Calculated properties

Crystal  Space group  System  Functional  Result
InAl$_{5}$Se$_{8}$  #5  -  HSEsol  computed band gap 2.84 eV
Co3MnO4  I-42m  -  r2SCAN+U  net moment 0.50 μB/atom
Li15Lu16AuO32  Cm  -  the Bethe-Salpeter equation (on r2SCAN's bands)  binding energy of the lowest singlet exciton by the Bethe-Salpeter equation 0.669 eV; total oscillator strength of the first bright exciton 0.20 per nm³; best-polarised oscillator strength of the first bright exciton 0.6 per nm³; height of the lowest singlet exciton above the lowest triplet 884.7 meV
Zr$_{5}$S$_{9}$Cl$_{2}$  #12  compare: mixture  BEEF-vdW  formation energy in BEEF-vdW -1.601 eV per atom; spread of the formation energy over BEEF-vdW's ensemble 0.131 eV per atom; spread of the energy above the mixture of its competing phases 4 meV per atom; share of the ensemble in which it lies below the mixture of its competing phases 0.0 %
BaSr$_{2}$Ag$_{3}$P$_{3}$  #193  -  r2SCAN  net moment 0.00 μB/atom
rubidium tetrachlorochromate(II)  #64  -  r2SCAN+U  energy of formation -1.90 eV/atom
Li5Cr3O8  P1  -  r2SCAN+U  largest atomic moment 2.32 μB; magnetisation 0.61 T; lead of parallel spins over the best other order 2 meV per magnetic atom
Na$_{2}$FeSnS$_{4}$  #82  -  r2SCAN  volume 24.9 Å³/atom